First-principles data

Compound, Case, Theory, Result
single gas-phase pair of neutral Co and As atoms, "most stable electronic state found, plus sign indicates excess positive charge on the As side", scalar-relativistic r²SCAN, dipole moment (0.25 Å apart) -0.68 D; dipole moment (0.3 Å apart) 0.78 D; dipole moment (0.35 Å apart) 0.48 D; dipole moment (0.4 Å apart) 0.47 D; dipole moment (0.45 Å apart) 2.98 D; dipole moment (0.5 Å apart) 2.69 D
gaseous Y(iBu)3, -, PBE0-D3(BJ), dipole moment 0.38 D; HOMO energy -5.56 eV; calculated HOMO-LUMO gap 4.96 eV; zero-point energy 939.7 kJ/mol; standard entropy at 298 K 596 J/(mol K); harmonic wavenumber of the strongest infrared band 2549 cm-1
gaseous PbEt3, -, PBE0-D3(BJ), dipole moment 0.28 D; HOMO energy -5.17 eV; calculated HOMO-LUMO gap 2.45 eV; zero-point energy 505.7 kJ/mol; standard entropy at 298 K 469 J/(mol K); harmonic wavenumber of the strongest infrared band 3021 cm-1
single gas-phase pair of neutral Be and Ne atoms, "most stable electronic state found, plus sign indicates excess positive charge on the Ne side", scalar-relativistic r²SCAN, dipole moment (0.25 Å apart) -1.13 D; dipole moment (0.3 Å apart) -1.30 D; dipole moment (0.35 Å apart) -1.30 D; dipole moment (0.4 Å apart) -2.12 D; dipole moment (0.45 Å apart) 3.56 D; dipole moment (0.5 Å apart) 3.82 D
gaseous ZnEt(OtBu), name: (tert-butoxo)(ethyl)zinc, ωB97M-V without VV10//ωB97X-D3(BJ), dipole moment 1.35 D
gaseous Zr(OSi(NH2)3)(N(CH3)2)3, -, ωB97X-D3(BJ), dipole moment 2.45 D
an isolated pair of neutral N and Br atoms, "lowest electronic state found, positive if the Br end is positive", scalar-relativistic r²SCAN, dipole moment (1.5 Å apart) 2.02 D; dipole moment (1.6 Å apart) 1.82 D
gaseous BBrI2, name: bromodiiodoborane, ωB97M-V without VV10//ωB97X-D3(BJ), dipole moment 0.09 D
single gas-phase pair of neutral Xe and Re atoms, "most stable electronic state found, plus sign indicates excess positive charge on the Re side", scalar-relativistic r²SCAN, dipole moment (1.5 Å apart) -0.13 D; dipole moment (1.6 Å apart) -0.15 D; dipole moment (1.8 Å apart) -0.50 D; dipole moment (2 Å apart) -0.61 D; dipole moment (2.2 Å apart) -3.70 D; dipole moment (2.4 Å apart) -3.49 D
single gas-phase pair of neutral Xe and Ba atoms, "most stable electronic state found, plus sign indicates excess positive charge on the Ba side", scalar-relativistic r²SCAN, dipole moment (0.35 Å apart) -0.97 D; dipole moment (0.4 Å apart) 0.59 D; dipole moment (0.45 Å apart) 0.82 D; dipole moment (0.5 Å apart) -0.25 D; dipole moment (0.6 Å apart) 0.41 D; dipole moment (0.7 Å apart) -0.83 D
single gas-phase pair of neutral P and W atoms, "most stable electronic state found, plus sign indicates excess positive charge on the W side", scalar-relativistic r²SCAN, dipole moment (2 Å apart) 3.39 D
single gas-phase pair of neutral Ni and Au atoms, "most stable electronic state found, plus sign indicates excess positive charge on the Au side", scalar-relativistic r²SCAN, dipole moment (1.4 Å apart) 0.00 D; dipole moment (1.5 Å apart) -0.52 D; dipole moment (1.6 Å apart) -0.71 D; dipole moment (1.8 Å apart) -1.09 D; dipole moment (2 Å apart) -1.42 D; dipole moment (2.2 Å apart) -1.63 D
gaseous WBr5, name: tungsten pentabromide, ωB97M-V without VV10//ωB97X-D3(BJ), dipole moment 1.09 D
single gas-phase pair of neutral Ni and Nb atoms, "most stable electronic state found, plus sign indicates excess positive charge on the Nb side", scalar-relativistic r²SCAN, dipole moment (2 Å apart) 1.83 D
single gas-phase pair of neutral Ti and Zr atoms, "most stable electronic state found, plus sign indicates excess positive charge on the Zr side", scalar-relativistic r²SCAN, dipole moment (1.2 Å apart) 0.14 D; dipole moment (1.3 Å apart) -0.16 D; dipole moment (1.4 Å apart) -0.34 D; dipole moment (1.5 Å apart) -0.39 D; dipole moment (1.6 Å apart) -0.33 D; dipole moment (1.8 Å apart) 0.03 D
gaseous BiCl2(SH), -, PBE0-D3(BJ), dipole moment 2.97 D; HOMO energy -7.84 eV; calculated HOMO-LUMO gap 5.58 eV; zero-point energy 28.5 kJ/mol; standard entropy at 298 K 372 J/(mol K); harmonic wavenumber of the strongest infrared band 320 cm-1